DFT results

compound & symmetry & functional & calculated density [g/cm3] & decomposition energy (negative if stable) [meV/atom] & crystal binding energy relative to isolated atoms [eV atom⁻¹] & DOS at EF [per eV per atom] \\
\hline
Y2AlTe & #63 & DFT-r2SCAN & 5.05 & -19 & 4.59 & 0.61 \\